Ga₇AlP₈ [No. 216] by G0W0 from r2SCAN, with spin-orbit coupling where it matters, at 300 K → G0W0 hole density-of-states effective mass 0.98 mₑ
TlLaO₃ [No. 11] by G0W0 from r2SCAN, with spin-orbit coupling where it matters, at 300 K → G0W0 hole density-of-states effective mass 6.57 mₑ
RbVO₃ (rubidium metavanadate) [No. 57] by G0W0 from r2SCAN, with spin-orbit coupling where it matters, at 300 K → G0W0 hole density-of-states effective mass 10.98 mₑ
GeSi₃ [No. 115] by G0W0 from r2SCAN, with spin-orbit coupling where it matters, at 300 K → G0W0 hole density-of-states effective mass 0.54 mₑ
Ca₄BiBr₅ [No. 12] by G0W0 from r2SCAN, with spin-orbit coupling where it matters, at 300 K → G0W0 hole density-of-states effective mass 1.33 mₑ
Ga₂GeSe [No. 115], start: r²SCAN, carriers: holes by G0W0 from r2SCAN, with spin-orbit coupling where it matters, at 300 K → G0W0 hole density-of-states effective mass 0.29 mₑ
Ba5Ta4O15 [P-3m1] by G0W0 from r2SCAN, with spin-orbit coupling where it matters, at 300 K → G0W0 hole density-of-states effective mass 4.60 mₑ
La₂MgO₄ [No. 64], start: r²SCAN, carriers: holes by G0W0 from r2SCAN, with spin-orbit coupling where it matters, at 300 K → G0W0 hole density-of-states effective mass 3.94 mₑ
zinc blende magnesium sulfide by G0W0 from r2SCAN, with spin-orbit coupling where it matters, at 300 K → G0W0 hole density-of-states effective mass 3.31 mₑ
Ca₃BiI₃ [No. 221] by G0W0 from r2SCAN, with spin-orbit coupling where it matters, at 300 K → G0W0 hole density-of-states effective mass 0.58 mₑ
Li2SnSiS4 [I-42m] by G0W0 from r2SCAN, with spin-orbit coupling where it matters, at 300 K → G0W0 hole density-of-states effective mass 1.95 mₑ
AgIn₂AsTe₂ [No. 119] by G0W0 from r2SCAN, with spin-orbit coupling where it matters, at 300 K → G0W0 hole density-of-states effective mass 0.27 mₑ
AgCdInS₃ [No. 8] by G0W0 from r2SCAN, with spin-orbit coupling where it matters, at 300 K → G0W0 hole density-of-states effective mass 2.63 mₑ
wurtzite MgTe [P63mc] by G0W0 from r2SCAN, with spin-orbit coupling where it matters, at 300 K → G0W0 hole density-of-states effective mass 0.95 mₑ
Ba₅Si₈O₂₁ [No. 15], start: r²SCAN, carriers: holes by G0W0 from r2SCAN, with spin-orbit coupling where it matters, at 300 K → G0W0 hole density-of-states effective mass 14.47 mₑ
BaSbO₂Br [No. 63] by G0W0 from r2SCAN, with spin-orbit coupling where it matters, at 300 K → G0W0 hole density-of-states effective mass 5.58 mₑ
Ga₃AlSb₄ [No. 215], start: HSE06, carriers: holes by G0W0 from HSE06, with spin-orbit coupling where it matters, at 300 K → G0W0 hole density-of-states effective mass 0.50 mₑ
ferroelectric orthorhombic hafnium oxide by G0W0 from r2SCAN, with spin-orbit coupling where it matters, at 300 K → G0W0 hole density-of-states effective mass 2.66 mₑ
ScAl₃N₄ [No. 38] by G0W0 from r2SCAN, with spin-orbit coupling where it matters, at 300 K → G0W0 hole density-of-states effective mass 7.50 mₑ
SrMg₂P₂ [No. 164] by G0W0 from r2SCAN, with spin-orbit coupling where it matters, at 300 K → G0W0 hole density-of-states effective mass 1.39 mₑ